Calculated properties

| Formula | System | Theory | Remark | Result |
|---|---|---|---|---|
| gas-phase electron-impact dissociative ionization MnH(CO)2 + e⁻ → CO⁺ + MnH(CO) + 2e⁻ | - | B2GP-PLYP-D3(BJ)//ωB97X-D3(BJ) | not checked against measurements; a ground state's spin is unsure; spin-contaminated | 0 K thermochemical limit for the reaction 14.69 eV |
| gas-phase reaction CCl4 → CCl3 + Cl | - | r²SCAN-D4//PBE0-D3(BJ) | - | bond strength as the dissociation enthalpy at T = 298 K 264.8 kJ mol⁻¹ |
| polar Pca2₁ phase of Hf0.5Zr0.5O2 with 6.25 cat.% Al and compensating vacancies on 1.56% of O sites | clamped to the polar phase's (001) plane at +2% biaxial strain, in its own lowest orientation, one quasi-random Hf15Zr15Al2O63 cell | LDA | not checked against measurements | shortest edge length of the pseudo-cubic unit cell 4.914 angstrom; second-longest pseudocubic lattice parameter 5.077 angstrom; long-axis lattice parameter of the pseudocubic cell 5.282 angstrom |
| OH-terminated m-HfO2(-111) (terminal OH: 2.3 nm⁻², bridging OH: 2.3 nm⁻²) | O atom (bonded to Mo, and to Hf of the surface) of intact adsorbed MoO2Cl2, coverage 0.76 per nm² | r²SCAN ΔSCF on r²SCAN+rVV10 geometries | its lab check passed, but had no case like this | O 1s core-level binding energy (CLBE, from the surface's pre-adsorption vacuum level, aligned to one measured peak) 535.92 eV; oxygen 1s core-electron binding energy shift (ΔCEBE) from the same level in the substrate 0.72 eV; initial-state contribution to the O 1s core-level shift relative to the substrate peak 0.97 eV; final-state contribution to the O 1s core-level shift relative to the substrate peak -0.25 eV |
| CH3NHCCH adsorbed on CoAl(110) exposing both Al and Co atoms | - | detailed balance with unit sticking on rev-vdW-DF2 | this method missed its lab check on binding energies | log10 k_des (s⁻¹) at 200 °C -16.5; log10 k_des (s⁻¹) at 300 °C -10.5; log10 k_des (s⁻¹) at 400 °C -6.3 |
| gallium nitride (GaN) | Ru interstitial, net spin 0 μB at charge +2 and 1 μB at charge +1 | DD-r²SCAN | one charge is never the lowest (negative U); such values missed their lab check | relaxation energy in charge state +2, from the equilibrium geometry of charge state +1 0.97 eV; Huang–Rhys factor in charge state +2, starting from the geometry of charge state +1 26; effective harmonic phonon energy of the q = +2 potential energy curve in the +2/+1 configuration coordinate diagram 33 meV; relaxation energy in charge state +1, from the equilibrium geometry of charge state +2 0.88 eV; Huang–Rhys factor in charge state +1, starting from the geometry of charge state +2 25; effective harmonic phonon energy of the q = +1 potential energy curve in the +2/+1 configuration coordinate diagram 31 meV |
| zinc-blende SiC | O interstitial, neutral, 1e20 defects/cm³, 300 K, relaxation-time approximation | r²SCAN + T-matrix and Boltzmann transport | this method missed its lab check; rough, as an atom is too loosely held to be harmonic | 50% accumulation frequency of the lattice thermal conductivity 3.7 THz; Λph at 50% cumulative κph 840 nm |
| Y-doped wurtzite Al0.75Sc0.25N with Y on 8.33% of cation sites | (0001) film at -2% biaxial strain, one quasi-random Al32Sc12Y4N48 cell | r2SCAN | not checked against measurements | static dielectric tensor component ε11 = ε22 at constant strain (3 ∥ c) 9.56; low-frequency dielectric constant for E ∥ c, clamped cell 12.19 |